Calculated properties

Rb2NaScCl6 in Fm-3m / HSE06 / absorption edge at α = 10 μm⁻¹: 5.887 eV / reflectance (589 nm): 6.395 % / refractive index at 589 nm: 1.677 / optical constant k at λ = 589 nm: 0.000 / refractive index at 193 nm: 1.781 / optical constant k at λ = 193 nm: 0.723